## cubic Zr$_3$Au (space group Pm$\bar{3}$n), lattice parameters set to Ti$_3$Au values
WC results
near-Fermi-level density of states (DOS, window half-width ≈ 0.2 eV): 0.889 states/eV per atom

## trigonal Ge$_3$C (space group P$\bar{3}$m1)
TM results
near-Fermi-level density of states (DOS, window half-width ≈ 0.2 eV): 0.201 states/eV per atom